V₄ZnGeC₂ [P6̄m2], S atom occupying a C lattice site, 1 out of 8 by r²SCAN+SOC -> density of states within about 0.4 eV of the Fermi level 0.626 states/eV per atom
Pt₇Ge [Fm3̄m], neutral Pt monovacancy (next to 12 Pt), calculated in a cell of 32 atoms by HSE06 hybrid DFT -> density of states within about 0.4 eV of the Fermi level 0.684 states/eV per atom
Sr₂Ir₃AgSn₄ [P4̄m2], neutral Sn monovacancy (site 2 of 3), calculated in a cell of 30 atoms by DFT (PBEsol) -> density of states within about 0.4 eV of the Fermi level 0.613 states/eV per atom
La₂Zn₄SnGe₃ [C222] by optPBE-vdW -> density of states within about 0.4 eV of the Fermi level 0.420 states/eV per atom
Sr₂NiSi₃ [Pmm2], Fe atom occupying a Ni lattice site, 1 out of 4 by r²SCAN+rVV10 -> density of states within about 0.4 eV of the Fermi level 0.372 states/eV per atom, spin polarisation near the Fermi level -0.11 %, net spin moment of the cell 2.375 μB, largest spin moment on one atom 2.605 μB
BaSi2 [R-3m], La substituting for Ba, 1 in 8 by BLYP (remark: doubtful) -> density of states within about 0.4 eV of the Fermi level 0.293 states/eV per atom
SnGe₅C₂ [P1], neutral Sn monovacancy, calculated in a cell of 32 atoms by DFT (PBEsol) -> density of states within about 0.4 eV of the Fermi level 0.197 states/eV per atom
Sr₃PtPd₈ [C2/m], neutral Pt-on-Pd antisite (6-fold site), calculated in a cell of 36 atoms by r2SCAN meta-GGA -> density of states within about 0.4 eV of the Fermi level 0.600 states/eV per atom